rev-vdW-DF2 gives a sheet of TiSn2Se6 (R-3) (2 layers) (remark: doubtful: the cells may differ in a second way, such as a distortion that only some of them made, so their differences needn't come from the stated change) a calculated band gap of 0.00 eV.

DFT (PBE) gives Fe₂CoNi (P4/mmm, no. 123) (remark: doubtful: the cell's symmetry or starting geometry may have kept it from a lower structure) a mean density of states in a window of roughly ±0.2 eV centred on E_F of 1.164 states/eV per atom, a DOS spin polarization near E_F of -75.31 % and a max. atomic spin moment m_s of 2.704 Bohr magnetons.